Computed values

1. calcium aluminum arsenide (Ca3Al2As4) [#15]: HSE06 hybrid DFT shortest distance from Ca to its first shell of neighbours 2.909 Å, longest distance from Ca to its first shell of neighbours 3.755 Å